DFT results

[PBE+D3(BJ)] LiBiSCl2 (Cmcm): Debye temperature derived from elastic moduli = 247.7 K
[GGA-PBE] L11 NiCu (R-3m) (remark: without LO-TO splitting): highest Γ-point phonon frequency = 279 cm^-1
[HSEsol] HfSSe, two-dimensional crystal, biaxially strained in plane by +2.25%: calculated energy gap = 1.64 eV
[PBE+D3(BJ)] VSnS2Se2 (P3m1, trigonal), (0001) in-plane biaxial strain of -1%: lattice strain perpendicular to the (0001) planes = 0.706 %